According to HSE06 ΔSCF on r2SCAN+rVV10 geometries, an N atom (in C8H26N4Zr; bonded to 2 C and Zr; one of 2 alike) of reacted Zr(NMe2)4 (turned into C8H26N4Zr (with H2 from the slab, on O)) on OH-terminated m-HfO₂(001) (7.6 bridging OH nm⁻²) (coverage 0.95 per nm²) (remark: its lab check passed, but had no case like this; other products may be lower) has a N 1s binding energy (referenced to the vacuum level of the adsorbate-free surface, calibrated to one measured line) of 403.12 eV.